Simulation summary

| crystal | case | functional | remark | result |
|---|---|---|---|---|
| amorphous SiO<sub>2</sub> bearing 4.1 OH groups per square nanometer | C atom (in C3H10N, which has no bond to the surface; bonded to 2 H, N and C) of reacted HNEtMe (turned into C3H10N (with H from the slab, with no bond to the surface)), surface concentration Γ = 0.69 nm⁻² | HSE06 ΔSCF on r2SCAN+rVV10 geometries | not checked against measurements; one small patch, and a learned potential made the glass; the surface is metastable, as it has a lower form; other products may be lower | core-level C 1s binding-energy shift (relative to C bonded to 2 H, N and C in gaseous HNEtMe) 0.80 eV |
| Ru(0001) (clean surface) | C atom (bonded to 3 H and C; one of 2 alike) of intact adsorbed Ru(EtCp)2, surface concentration Γ = 0.99 nm⁻² | r2SCAN ΔSCF on r2SCAN+rVV10 geometries | not checked against measurements; at best metastable, as a reacted form is lower | core-level C 1s binding-energy shift (relative to C bonded to 3 H and C in gaseous Ru(EtCp)2, after adding the adsorbate-free surface's work function) -0.25 eV; initial-state part of the C 1s shift (relative to C bonded to 3 H and C in gaseous Ru(EtCp)2, after adding the adsorbate-free surface's work function) 1.46 eV; final-state (screening) part of the C 1s shift (relative to C bonded to 3 H and C in gaseous Ru(EtCp)2, after adding the adsorbate-free surface's work function) -1.71 eV |